Calculated properties

## alpha-quartz GeO2 (space group P3121), Mg on Ge's site, charge +1, spin 3/2, about C2 symmetry
r²SCAN on HSE06 geometries results
remark: a lower, rearranged state exists; the ground state is unsure
total spin population on the Ge atoms: -0.05 electrons
total spin population on the Mg atoms: -0.01 electrons
total spin population on the O atoms: 3.07 electrons

## alpha-quartz SiO2 (space group P3221, trigonal), Na_i–Ge_Si pair, q = 0, S = 1/2, approximately C1 symmetry
r²SCAN on HSE06 geometries results
remark: this charge is never the stable one
total spin population on the Ge atoms: 0.50 electrons
total spin population on the Na atoms: 0.00 electrons
total spin population on the O atoms: 0.49 electrons
total spin population on the Si atoms: 0.01 electrons

## diamond cubic Si, S_Si–Ge_Si pair, q = +1, S = 1/2, approximately C_3v symmetry
DD-PBE0 on HSE06 geometries results
total spin population on the Ge atoms: 0.29 electrons
total spin population on the S atoms: 0.05 electrons
total spin population on the Si atoms: 0.65 electrons

## monoclinic ZrO2 (space group P21/c), Ge on Zr's site next to Hf on Zr's site, charge -1, spin 1/2, about C1 symmetry
hybrid DFT (HSE06) results
remark: this charge is never the stable one
total spin population on the Ge atoms: 0.49 electrons
total spin population on the Hf atoms: 0.00 electrons
total spin population on the O atoms: 0.46 electrons
total spin population on the Zr atoms: 0.05 electrons